Computed values

Ti2W3SbAs9 in C2/m, (001) surface, slab: large by BEEF-vdW, on RPBE's structures => BEEF-vdW hydrogen adsorption energy E_ads 0.25 eV, CO adsorption energy (BEEF-vdW) -0.74 eV, ΔΔE_ads(H − CO) from DFT with BEEF-vdW 1.00 eV
double perovskite CoMnO6Y2 by HSE06 => calculated minimum vertical gap between the valence and conduction bands 3.29 eV, theoretical density 5.91 g/cm3, energy above the convex hull of competing phases -2 meV/atom
TaPt3 intermetallic in P63/mmc by r2SCAN => enthalpy of formation -0.74 eV/atom
CuInZrSe3 in Cmcm, elements: metals by r²SCAN+rVV10 => minimum site-exchange energy of two unlike atoms 2.05 eV